With r2SCAN+rVV10, we obtain for Ni3K2Se4 (No. 70) a magnetization M of 0.00 μB per atom.

Calculations on ordered Mg0.25Zn0.75Te (No. 121) with r2SCAN+rVV10 yield a lattice contribution to the thermal conductivity along a at 300 K (Boltzmann transport, r2SCAN functional) of 13.15 W/m·K, a BTE-calculated b-direction phonon thermal conductivity κph at 300 K in r2SCAN of 13.15 W/m·K, a lattice thermal conductivity along the c axis at 300 K (BTE, r2SCAN) of 12.75 W/m·K, a phonon mean-free-path at a normalised accumulated thermal conductivity of 0.5 at 300 K (Peierls–Boltzmann equation, r²SCAN) of 403.4 nm, a Tr(κL)/3 of the isotopically pure material at 300 K (BTE, r2SCAN functional) of 13.41 W/m·K and a Γ_4ph/Γ_total of heat-carrying phonons at 300 K (r2SCAN, BTE) of 20.8 %.

With r²SCAN, we obtain for InMg2Ca3 (No. 164) a magnetization M of 0.00 μB per atom.

With r²SCAN, we obtain for CaAlSiH (P3m1) a rigidity modulus of 43 GPa and a modulus of elasticity of 103 GPa.

With r2SCAN+U, we obtain for Fe3VP4O16 (No. 6) a rigidity modulus of 53 GPa and a modulus of elasticity of 124 GPa.

Calculations on In9Ni4Dy11 (No. 65) with r²SCAN yield a density of 9.07 g/cm^3, an energy relative to competing phases of -7 meV/atom and a Fermi-level density of states of 0.49 per eV per atom.

Calculations on Sn5Sr3O12 (No. 230) with r²SCAN yield a density of 5.78 g/cm^3, an energy relative to competing phases of 148 meV/atom, a cohesion energy of 4.92 eV/atom and a Fermi-level density of states of 0.08 per eV per atom.

With r2SCANh, we obtain for chekhovichite (Bi2Te4O11) (remark: without LO-TO splitting) a highest Γ-point phonon frequency of 793 cm⁻¹.

With HSE06, we obtain for TbCu3Te3 (R-3) (remark: 4f levels left out) a calculated Eg^dir of 1.82 eV and a calculated energy gap including spin-orbit interaction of 1.08 eV.

With r2SCAN+rVV10, we obtain for CsPrMnTe3 (Cmcm) (remark: 4f moments left out) a magnetization M of 0.00 μB per atom.

With HSE06, we obtain for PdK2C2 (No. 164) a formation energy per atom of -0.04 eV/atom.

Calculations on V2Cr2MgS8 (No. 44) with r²SCAN yield a TD-DFT optical penetration depth δp at λ = 30.4 nm of 110.1 nm, a TD-DFT optical penetration depth δp at λ = 58.4 nm of 11.9 nm, a reflectivity at 30.4 nm (TDDFT) of 0.11 % and a reflectivity at 58.4 nm (TDDFT) of 17.2 %.

With HSE06, on the structure from r2SCAN, we obtain for Ca4GeN4 (No. 2) an electronic contribution to the relative permittivity at the HSE06 level of 5.11.

With r²SCAN, we obtain for AlMo4S8 (F-43m) a density of 4.73 g/cm^3, an energy relative to competing phases of -26 meV/atom and a cohesion energy of 4.83 eV/atom.

Calculations on La3Bi2Se (P-3m1) with GGA-PBEsol yield a bulk elastic modulus of 60 GPa.

With r²SCAN, we obtain for the (010) surface of KCuScTe3 (Cmcm) an electron work function of 2.72 eV.